formula, symmetry, functional, remark, magnetization M [μB/atom]
Nb4Ru4Si7, No. 139, r2SCAN meta-GGA, -, 0.00
Y4AlN3, No. 194, r2SCAN meta-GGA, -, 0.00
MgScO(BO3), Pmc21, r2SCAN meta-GGA, -, 0.00
KIr3O6, No. 176, r2SCAN meta-GGA, the magnetic order is undecided, 0.07